First-principles data

Task: estimate the r2SCAN+rVV10 result for Li$_{2}$SrZrCl$_{8}$ (#2).
Answer: closest Li–Cl contact distance 2.32 angstrom, closest Zr–Cl contact distance 2.44 angstrom and closest Sr–Cl contact distance 2.83 angstrom

Task: estimate the DFT-r2SCAN result for SrMg$_{6}$Ag$_{4}$ (#187).
Answer: optical absorption per unit volume of a small spherical particle in water between 400 and 700 nm 24 μm²/μm³ and optical absorption per unit volume of a small spherical particle in water between 700 and 1350 nm 1.8 μm²/μm³

Task: estimate the DFT-r2SCAN result for LaTa$_{2}$Fe$_{9}$ (#166).
Answer: Ta quadrupolar coupling magnitude 330 MHz and max. NQR freq. (Ta) 70.7 MHz

Task: estimate the DFT-r2SCAN result for LaAg$_{4}$Au (#216).
Answer: bulk modulus B$_{0}$ 93 GPa

Task: estimate the DFT-r2SCAN result for Ti$_{8}$CoPd$_{3}$ (#123).
Answer: formation energy from the elements -0.40 eV atom⁻¹

Q: What does r2SCAN + spin-orbit coupling give for Pb$_{4}$ZrTi$_{3}$O$_{12}$ (PZT 25/75) (#107)?
A: The spin-splitting energy ΔE (VB) is 9 meV and the spin splitting Δ$_{CB}$ is 0.00 meV.

Q: What does DFT-r2SCAN give for TiFe$_{6}$Ge (#123)?
A: The formation energy from the elements is -0.10 eV atom⁻¹.

Task: estimate the r2SCAN+rVV10 result for C$_{16}$H$_{12}$N$_{2}$NiO$_{8}$S$_{4}$ (#2).
Answer: average partial charge on nitrogen by Bader partitioning -1.37 e, average partial charge on hydrogen by Bader partitioning 0.30 e, average partial charge on nickel by Bader partitioning 0.57 e, average partial charge on carbon by Bader partitioning 0.55 e, average partial charge on oxygen by Bader partitioning -1.22 e and average partial charge on sulfur by Bader partitioning -0.11 e

Q: What does r2SCAN+U give for K$_{3}$CdMn$_{2}$F$_{9}$ (#164)?
A: The K 3p orbital occupancy per atom is 6.0, the occupied K 3p band centre relative to the VBM is -12.90 eV, the Cd 4d orbital occupancy per atom is 9.9, the occupied Cd 4d band centre relative to the VBM is -7.05 eV, the Mn 3d orbital occupancy per atom is 5.1 and the occupied Mn 3d band centre relative to the VBM is -1.68 eV.

Q: What does DFT-r2SCAN give for Ni$_{2}$Ge$_{3}$ (#62)?
A: The λ$_{dip}$ (reflectance) is 500 nm and the reflectance at the dip is 55 %.

Q: What does DFT-r2SCAN give for Li$_{23}$Sr$_{6}$ (#225)?
A: The number of interstitial electrons per formula unit is 24.62.

Q: What does DFT-r2SCAN give for Sr$_{2}$Rh$_{2}$Zn (#71)?
A: The R(450 nm) is 43 %, the R(550 nm) is 46 %, the R(633 nm) is 48 % and the R(650 nm) is 49 %.

Task: estimate the DFT-r2SCAN result for Sr$_{2}$IrPt$_{3}$As$_{4}$ (#115).
Answer: average partial charge on strontium by Bader partitioning 1.44 e, average partial charge on iridium by Bader partitioning -0.55 e, average partial charge on platinum by Bader partitioning -0.73 e and average partial charge on arsenic by Bader partitioning -0.04 e

Task: estimate the DFT-r2SCAN result for ScAu2Zn2 (P21/m).
Answer: calculated band-gap energy 0.00 eV

Task: estimate the r2SCAN + spin-orbit coupling result for C18H15NO6 (P-1).
Answer: r2SCAN-calculated gap including spin-orbit effects 2.49 eV

Task: estimate the DFT-r2SCAN result for Cs3AuGe4 (Pmmn).
Answer: electron mass parallel to the c-axis 0.41 mₑ, m$_{e}$*[100] 1.0 mₑ and conduction-band effective mass along b 1.0 mₑ

Q: What does DFT-r2SCAN give for Sm4Fe3B6 (C2/m)?
A: The total magnetic moment without the 4f contribution is 0.00 μB per formula unit.

Task: estimate the r2SCAN+rVV10 shifted to the HSE06 gap result for PrTbH$_{2}$Cl$_{4}$ (#187).
Answer: zero-frequency electronic refractive index 1.96, high-frequency relative permittivity 3.84, refractive index at a wavelength of 589 nm 2.00, optical birefringence (λ → ∞) 0.138, birefringence Δn at 589 nm 0.156 and ν$_{d}$ 31

Q: What does DFT-r2SCAN give for Sc$_{2}$CH$_{2}$ (#164)?
A: The plasma frequency is 2.03 eV, the root-mean-square Fermi velocity is 4.08 ×10⁵ m/s, the product of resistivity and mean free path is 57.0 ×10⁻¹⁶ Ω m², the smallest intraband plasma frequency is 1.92 eV, the highest plasma frequency ω$_{p}$ in any direction is 2.24 eV and the ρλ product along the best axis is 45.9 ×10⁻¹⁶ Ω m².

Q: What does DFT-r2SCAN give for Ta$_{3}$InB$_{2}$ (#194)?
A: The Re(ε) at 633 nm is 3.5 and the Im(ε) at 633 nm is 22.

Task: estimate the DFT-r2SCAN result for La$_{6}$CuGa$_{5}$ (#65).
Answer: La 5d PDOS at E$_{F}$ (states/eV/La atom) 0.98, La 4f PDOS at E$_{F}$ (states/eV/La atom) 0.11, Cu 3d PDOS at E$_{F}$ (states/eV/Cu atom) 0.27, Ga 4s PDOS at E$_{F}$ (states/eV/Ga atom) 0.035 and Ga 4p PDOS at E$_{F}$ (states/eV/Ga atom) 0.60

Q: What does DFT-r2SCAN give for Ba$_{2}$CuIn$_{3}$ (#8)?
A: The magnetisation μ$_{0M}$ is 0.024 T and the DOS spin polarization at E$_{F}$ is 3 %.

Q: What does DFT-r2SCAN give for Ca$_{2}$Pt$_{8}$P (#38)?
A: The closest Pt–P contact distance is 2.18 angstrom, the nearest-neighbour spacing d(Pt–Pt) is 2.65 angstrom and the closest Ca–Pt contact distance is 3.01 angstrom.

Q: What does DFT-r2SCAN give for Nb$_{2}$MnRh$_{3}$ (#65)?
A: The optical absorption per unit volume of a small spherical particle in water between 400 and 700 nm is 8.3 μm²/μm³ and the optical absorption per unit volume of a small spherical particle in water between 700 and 1350 nm is 3.6 μm²/μm³.